| crystal | symmetry | method | result |
|---|---|---|---|
| Cu4Zn3Al2 | P-3m1 | r2SCAN | average Bader volume of Cu 14.9 Å^3; average Bader volume of Zn 12.9 Å^3; average Bader volume of Al 8.3 Å^3 |
| CeWO5 | C2/c | r2SCAN | average Bader volume of Ce 15.7 Å^3; average Bader volume of W 8.6 Å^3; average Bader volume of O 14.9 Å^3 |
| L12 Mn3Sb | Pm-3m | r2SCAN | average Bader volume of Mn 13.8 Å^3; average Bader volume of Sb 23.7 Å^3 |
| La2TiPd3Sb4 | P-4m2 | r2SCAN | average Bader volume of La 23.9 Å^3; average Bader volume of Ti 13.6 Å^3; average Bader volume of Pd 21.9 Å^3; average Bader volume of Sb 26.7 Å^3 |
| Ni4Co2PdSe12 | C2/m | r²SCAN+rVV10 | average Bader volume of Ni 10.6 Å^3; average Bader volume of Co 10.1 Å^3; average Bader volume of Pd 18.4 Å^3; average Bader volume of Se 22.8 Å^3 |
| hexagonal neodymium phosphate | - | r2SCAN | average Bader volume of Nd 16.7 Å^3; average Bader volume of P 2.8 Å^3; average Bader volume of O 16.1 Å^3 |
| V2Pd9Au | P4/mmm | r2SCAN | average Bader volume of V 10.0 Å^3; average Bader volume of Pd 15.6 Å^3; average Bader volume of Au 17.6 Å^3 |
| Yb(NH2)2 | I4_1/amd | r2SCAN | average Bader volume of Yb 15.4 Å^3; average Bader volume of N 16.9 Å^3; average Bader volume of H 4.8 Å^3 |
| In3Ga2Sn2 | C2/m | r2SCAN | average Bader volume of In 25.9 Å^3; average Bader volume of Ga 20.9 Å^3; average Bader volume of Sn 27.4 Å^3 |
| Y8SiSe4S3 | R-3m | r2SCAN | average Bader volume of Y 15.8 Å^3; average Bader volume of Si 32.4 Å^3; average Bader volume of Se 31.8 Å^3; average Bader volume of S 27.7 Å^3 |
| HfZr2Ru5Si2 | P4/mbm | r2SCAN | average Bader volume of Hf 12.8 Å^3; average Bader volume of Zr 13.4 Å^3; average Bader volume of Ru 19.5 Å^3; average Bader volume of Si 9.9 Å^3 |
| ThPtAl | P-62m | r2SCAN | average Bader volume of Th 21.8 Å^3; average Bader volume of Pt 30.3 Å^3; average Bader volume of Al 12.0 Å^3 |